DFT results

Q: What does HSE give for InAlGa2N3As [Pm, #6] (remark: doubtful: it includes the strain energy of another functional's geometry)?
A: The ΔHf is -0.35 eV per atom.

Q: What does DFT-LDA give for W4GaC2As [P-6m2, #187]?
A: The electronic DOS in a window of about ±0.2 eV centered on the Fermi energy is 0.537 states/eV per atom.

Q: What does r²SCAN give for HfCu2 [P6/mmm, #191] ((0001) in-plane biaxial strain of +2.25%) (remark: doubtful)?
A: The lowest q = 0 optical phonon frequency ν_opt (minus sign if imaginary) is 116.3 cm⁻¹.

Task: estimate the HSE result for Ba3As2O8 [R-3m, #166] (with the lattice vectors of Ba3Ta2O8).
Answer: calculated electronic band gap 5.73 eV

Q: What does r²SCAN give for AuAg4In [P2/m, #10]?
A: The electronic DOS in a window of about ±0.4 eV centered on the Fermi energy is 0.297 states/eV per atom.

Q: What does HSE give for MoTiSe2Te2 [P2/m, #10] (with the lattice vectors of HfTiSe2Te2)?
A: The maximum site-projected spin moment is 2.134 μ_B.

Q: What does PBEsol+D3(BJ) give for Ag4Cu4BiSb3 [P-43m, #215] (remark: doubtful: it includes the strain energy of another functional's geometry)?
A: The ΔHf is 0.11 eV per atom.

Task: estimate the HSE result for AcLaTl2S4 [P2/m, #10].
Answer: average nearest-neighbor distance around S (CN = 6) 3.136 Å

Task: estimate the WC result for HfNb2Al [P4/mmm, #123].
Answer: calculated electronic band gap 0.00 eV

Q: What does MACE-MPA-0 (machine-learned potential) give for WCu2Al [P4mm, #99]?
A: The lowest q = 0 optical phonon frequency ν_opt (minus sign if imaginary) is 106.7 cm⁻¹.

Task: estimate the PBEsol+D3 result for Be2CuAlS4 [I-42m, #121].
Answer: calculated electronic band gap 2.27 eV

Task: estimate the HISS+SOC result for Ba2SrNAs [P4/mmm, #123].
Answer: electron effective mass 0.21 m_e

Task: estimate the r²SCAN+D3(BJ)-ATM result for In3AlPAs3 [Cm, #8].
Answer: ΔHf -0.42 eV per atom

Q: What does SCAN give for LuAlO3 (LuAP) [P2_1/m, #11] (remark: doubtful: it includes the strain energy of another functional's geometry)?
A: The ΔHf is -3.63 eV per atom.

Q: What does HSE give for ordered CdS0.75Te0.25 [Pmn2_1, #31]?
A: The calculated electronic band gap is 1.91 eV.

Task: estimate the r²SCAN result for Zr3B4 [Immm, #71].
Answer: lowest q = 0 optical phonon frequency ν_opt (minus sign if imaginary) 193.0 cm⁻¹